Q: What does HSE give for a P–B defect pair (P_Si–B_Si) in quartz (SiO2) (P3_221, No. 154) (charge -1, spin 1/2, about C1 symmetry, nucleus: O with 1 B at 1.46 Å and 1 Si at 1.59 Å, 3.82 Å from the atom with the most spin) (remark: this charge is never the stable one)?
A: The oxygen-17 hyperfine interaction tensor eigenvalue closest to zero is -3.83 MHz, the ¹⁷O principal hyperfine coupling constant (middle by magnitude) is -3.92 MHz, the ¹⁷O HFC principal value Aii (greatest in magnitude) is -10.7 MHz and the A_iso^core(¹⁷O) is 1.70 MHz.

Task: estimate the HSE result for a Zn-on-Al substitution in corundum (Al2O3) (charge 0, spin 1/2, about C1 symmetry, nucleus: O with 3 Al at 1.89 to 1.99 Å and 1 Zn at 2.08 Å, with the most spin).
Answer: oxygen-17 hyperfine interaction tensor eigenvalue closest to zero 17.5 MHz, ¹⁷O principal hyperfine coupling constant (middle by magnitude) 17.6 MHz, ¹⁷O HFC principal value Aii (greatest in magnitude) -155 MHz and A_iso^core(¹⁷O) 48.4 MHz

Task: estimate the HSE result for Mo on Hf's site in monoclinic HfO2 (P21/c) (charge +1, spin 1/2, about C1 symmetry, nucleus: O with 1 Mo at 1.89 Å and 2 Hf at 2.16 to 2.20 Å, 1.89 Å from the atom with the most spin).
Answer: oxygen-17 hyperfine interaction tensor eigenvalue closest to zero 6.86 MHz, ¹⁷O principal hyperfine coupling constant (middle by magnitude) -11.3 MHz, ¹⁷O HFC principal value Aii (greatest in magnitude) 15.0 MHz and A_iso^core(¹⁷O) 0.68 MHz